The band of the P-H stretch of PH2 bonded to Ge (one mode per cell) at the reacting site after the step PH3(g) → PH2* + H* (at the two atoms of one dimer (bare Ge and bare Ge)) on clean Si(001)-(2×1) surface (A_cell = 2.4 nm²) was studied in rev-vdW-DF2 (remark: the product may have lower forms), where its harmonic wavenumber equals 2243 cm⁻¹.

The band of the rock of NH2 bonded to Si (2 modes per cell) at the reacting site after the step N-H* + Hf(NEtMe)4 → N-Hf(NEtMe)3* + HNEtMe on (101)-oriented alpha-cristobalite SiO2 with 4.9 surface NH2 sites per nm² (A_cell = 1.6 nm²) was studied in rev-vdW-DF2 (remark: such values missed their lab check in r2SCAN+rVV10; one of several forms of this termination; the product may have lower forms), where its intensity-weighted mean harmonic frequency equals 873 cm⁻¹.